First-principles data

- barium titanium oxide (Ba$_4$Ti$_3$O$_{10}$) (Fmm2), P substituting for O (P$_\text{O}$) (site 2 of 4), substitution level 1/20: r²SCAN+rVV10 total spin moment per cell 1 μB, maximum atom-resolved spin moment 0.715 μB
- PbGeAs$_4$Te$_8$ (Cm): r²SCAN+rVV10 avg. distance from Ge to its 3 NNs 2.742 Å, avg. distance from Pb to its 3 NNs 3.024 Å
- Ni-Sn compound Ni$_{10}$Sn$_3$ (P6$_3$/m), In substituting for Sn (In$_\text{Sn}$), substitution level 1/6: PBEsol energy of substitution 0.5 eV
- Nb$_3$TiC$_2$Ge$_2$ (P3m1), vanadium substituting for Ti, substitution level 1/4: r²SCAN energy of substitution 0.8 eV
- magnesium mercury manganese telluride (MgHg$_2$MnTe$_4$) (P-4m2): BEEF-vdW magnetic moment 0.6 μB per atom
- Ba$_2$MgAsSb(100) slab (Cmc2$_1$), 7.1 Å thick layer: PBEsol computed minimum direct band gap 0.275 eV
- zirconium nickel germanide (ZrNiGe) (P6$_3$mc): PET-OMat-S (machine-learned potential) volume per atom 16 Å³ per atom
- Ga2AlP2As (P3m1): evGW0@r²SCAN computed width of the largest electronic gap close to E$_F$ 1.844 eV, computed energy gap between occupied and unoccupied states 1.844 eV
- Ga$_5$P$_2$Sb$_3$(100) slab (Imm2), 6.2 Å thick layer: r²SCAN ionization energy 5.1 eV
- LaLuO3 (C2/m): r²SCAN+D4 computed bandgap 4.2 eV; vs observed: LaLuO3 (perovskite, Pnma): optical gap 5.6 eV
- hafnium titanium aluminum carbide (Hf$_4$Ti$_2$Al$_3$C$_3$) (C2/c), neutral Al vacancy (V$_\text{Al}$) (site 2 of 2), 24 atoms per supercell, pure elements as reference: vdW-DF3-opt1 (remark: doubtful: it includes the strain energy of another functional's geometry) defect formation enthalpy ΔH$_f$ 2.8 eV
- Ti-Cu-Al-Pt compound Ti$_4$Cu$_2$Al$_3$Pt (Amm2): PBEsol avg. distance from Pt to its 12 NNs 2.795 Å
- Ni3Si (Pm-3m), Zn substituting for Ni, 1 in 24: optB86b-vdW electronic DOS in a window of about ±0.4 eV centered on the Fermi energy 0.471 states/eV per atom
- tin lead mercury selenide (Sn$_4$PbHgSe$_6$) (C2/m): PBEsol volume per atom 26 Å³ per atom
- Sc6PtP2Se3 (P-1), neutral Se vacancy (site 2 of 2), 36-atom cell: HSE06 electronic DOS in a window of about ±0.4 eV centered on the Fermi energy 0.426 states/eV per atom
- Rh2Al5 (P63/mmc), Sn substituting for Al (next to 8 Al and 4 Rh), 1 in 20: r²SCAN unit-cell edge length a 7.944 Å, c-axis lattice parameter 7.876 Å, average distance from the dopant site to its 12 nearest neighbors 2.893 Å, relative variation of the volume per atom 1.733 %